Computed values

Compound, Symmetry, Theory, Volume [Å³/atom]
KLaHf2O6, Fm-3m, MACE-MPA-0 (machine-learned potential), 14.0
trigonal CsHgAlCl6, No. 149, r²SCAN, 32.3